formula  space group  case  method  Bader charge of Au (in the lowest state) [e]  magnetic moment of Au (in the lowest state) [μB]  relaxation volume (in the lowest state) [Å³]  shortest Au-Si distance (in the lowest state) [Å]  shortest Au-Ni distance (in the lowest state) [Å]
Ni3Si (trinickel silicide)  Pm-3m, #221  gold diffusion by exchange with a vacancy, substituting for Ni, as a complex with a vacant Ni site  r2SCAN  -0.78  0  4.5  2.48  2.49